Computed values

With PET-MAD-S 1.6 (machine-learned potential), we obtain for CaCuP (P63/mmc) a formation energy of -1.00 eV per atom.
Calculations on Mo2W3 (Fmmm) with SevenNet-l3i5 (machine-learned potential) yield a formation energy of -0.02 eV per atom.
Calculations on GeLaPt2Si (P4/nmm) with WC (remark: doubtful: it includes the strain energy of another functional's geometry) yield a formation energy of -1.06 eV per atom.
Calculations on Fe2CoNi (Pmmm) with PET-OMat-S (machine-learned potential) yield a formation energy of 0.00 eV per atom.
Calculations on AlInS3 (R32) with WC (remark: doubtful: it includes the strain energy of another functional's geometry) yield a formation energy of -0.95 eV per atom.
With PBEsol, we obtain for IrMo2RuSi8 (Cmmm) a formation energy of -0.30 eV per atom.
With PBE, we obtain for Co3Au (Pm-3m) (remark: doubtful: it includes the strain energy of another functional's geometry) a formation energy of 0.21 eV per atom.
With rev-vdW-DF2, we obtain for BrCl5CoNi2 (Cm) a formation energy of -0.70 eV per atom.
With SevenNet-0 (machine-learned potential), we obtain for Y7InO12 (Pm) a formation energy of -3.25 eV per atom.
With LDA, we obtain for AgTe2Y (P-421m) (remark: doubtful: it includes the strain energy of another functional's geometry) a formation energy of -0.90 eV per atom.
With PET-OMat-S (machine-learned potential), we obtain for AlBBe (F-43m) a formation energy of -0.07 eV per atom.
With PBE, we obtain for BaSrAl8 (C2/m) a formation energy of -0.24 eV per atom.